formula  symmetry  method  ΔH_f [eV atom⁻¹]
YNiHfN3  Fddd, no. 70  r2SCAN meta-GGA  -1.3
CSb3  P-3m1, no. 164  r2SCAN+rVV10  0.0
HfFeZn2  P3m1, no. 156  r2SCAN meta-GGA  -0.2
CrAl2  I4/mmm, no. 139  r2SCAN meta-GGA  -0.1